Within PBEsol, non-polar orthorhombic (Pbcn) HfO$_2$ with La on 6.25% of the cation sites, compensating vacancies on 1.56% of the O sites and uncompensated vacancies on 3.12% of the O sites (cell and ions relaxed to zero stress, single Hf$_{30}$La$_2$O$_{61}$ SQS cell) (remark: not checked against measurements; an electronic state is unsure) is found to have an energy relative to the polar Pca21 phase of 77.3 meV per formula unit.
antipolar orthorhombic (Pbca) HfO2 with Tm on 6.25% of the cation sites and compensating vacancies on 1.56% of the O sites (stress-free, one quasi-random Hf30Tm2O63 cell) was studied in r2SCAN (remark: not checked against measurements), where its energy relative to the polar Pca21 phase equals -12.3 meV per formula unit.